| formula | symmetry | system | method | remark | result |
|---|---|---|---|---|---|
| Ni<sub>2</sub>Ga<sub>2</sub>Al | P-3m1 | - | r2SCAN meta-GGA | - | ρλ product along [001] 16.19 10⁻¹⁶ Ω m² |
| Ti3Zn2Ga | P-3m1 | - | r2SCAN meta-GGA | - | ρλ product along [001] 14.16 10⁻¹⁶ Ω m² |
| ZnScZr<sub>2</sub> | P4mm | - | r2SCAN meta-GGA | doubtful: two programs disagree under PBEsol | ρλ product along [001] 42.66 10⁻¹⁶ Ω m² |
| LaAg2Sn2 | I4/mmm | - | r2SCAN meta-GGA | - | ρλ product along [001] 27.70 10⁻¹⁶ Ω m² |
| La<sub>3</sub>O<sub>2</sub>S | P-3m1 | same cell size and shape as La<sub>3</sub>N<sub>2</sub>S | DFT (PBEsol) | - | ρλ product along [001] 14.79 10⁻¹⁶ Ω m² |
| CuNiIn<sub>3</sub> | P3m1 | - | r2SCAN meta-GGA | - | ρλ product along [001] 20.74 10⁻¹⁶ Ω m² |
| CaIr2SiP | I4mm | on the lattice of CaCo2SiP | r2SCAN meta-GGA | - | ρλ product along [001] 11.57 10⁻¹⁶ Ω m² |
| Ta<sub>2</sub>WRu<sub>2</sub> | I4mm | - | DFT (PBEsol) | - | ρλ product along [001] 8.812 10⁻¹⁶ Ω m² |
| Ni3Ga2Al | P4/mmm | - | r2SCAN meta-GGA | - | ρλ product along [001] 8.185 10⁻¹⁶ Ω m² |
| RhNi2Al3 | P4/mmm | - | r2SCAN meta-GGA | - | ρλ product along [001] 9.811 10⁻¹⁶ Ω m² |
| BaLa | P-6m2 | on the lattice of BaSr | r2SCAN meta-GGA | - | ρλ product along [001] 16.39 10⁻¹⁶ Ω m² |
| LaIr<sub>3</sub>Zn<sub>2</sub> | P6/mmm | - | r2SCAN meta-GGA | - | ρλ product along [001] 7.977 10⁻¹⁶ Ω m² |
| ordered Ta<sub>0.5</sub>Nb<sub>0.5</sub>MoC | P3m1 | - | r2SCAN meta-GGA | - | ρλ product along [001] 10.51 10⁻¹⁶ Ω m² |
| SrAg<sub>2</sub>GaGe | I4mm | - | r2SCAN+D3(BJ)-ATM | - | ρλ product along [001] 10.26 10⁻¹⁶ Ω m² |
| LuAuSi | P63/mmc | on the lattice of LaAuSi | r2SCAN meta-GGA | - | ρλ product along [001] 22.55 10⁻¹⁶ Ω m² |
| ordered Mg<sub>0.5</sub>Zn<sub>0.5</sub>RhGa | P-3m1 | - | r2SCAN meta-GGA | - | ρλ product along [001] 11.63 10⁻¹⁶ Ω m² |
| Sr<sub>2</sub>ScLaIr | P4/mmm | - | r2SCAN meta-GGA | - | ρλ product along [001] 32.10 10⁻¹⁶ Ω m² |
| disilicon carbide | I-4m2 | - | DFT (PBEsol) | - | ρλ product along [001] 86.99 10⁻¹⁶ Ω m² |
| ordered Zr<sub>2</sub>Si<sub>0.5</sub>Sn<sub>0.5</sub> | I422 | - | r2SCAN meta-GGA | - | ρλ product along [001] 14.81 10⁻¹⁶ Ω m² |
| LaIrGa3 | I4mm | - | r2SCAN meta-GGA | - | ρλ product along [001] 22.38 10⁻¹⁶ Ω m² |
| YTa<sub>2</sub>Si<sub>2</sub>C | P4/mmm | same cell size and shape as YMo<sub>2</sub>Si<sub>2</sub>C | r2SCAN meta-GGA | - | ρλ product along [001] 26.70 10⁻¹⁶ Ω m² |
| Sr<sub>2</sub>Pd | I4/mmm | - | DFT (PBEsol) | - | ρλ product along [001] 21.81 10⁻¹⁶ Ω m²; Voigt-Reuss-Hill Poisson ratio ν<sub>VRH</sub> 0.279; aggregate compressional wave velocity V<sub>P</sub> 2.967 km/s; aggregate shear-wave velocity V<sub>S</sub> 1.643 km/s; elastic Debye temperature θ<sub>D</sub> 170.0 K |
| La2Ni2I | P-6m2 | - | DFT (PBEsol) | - | ρλ product along [001] 49.28 10⁻¹⁶ Ω m² |
| Ca<sub>2</sub>Mg<sub>3</sub>Ag | R-3m | - | DFT (PBEsol) | - | ρλ product along [001] 14.45 10⁻¹⁶ Ω m²; Voigt-Reuss-Hill Poisson ratio ν<sub>VRH</sub> 0.273; aggregate compressional wave velocity V<sub>P</sub> 4.698 km/s; aggregate shear-wave velocity V<sub>S</sub> 2.625 km/s; elastic Debye temperature θ<sub>D</sub> 296.3 K |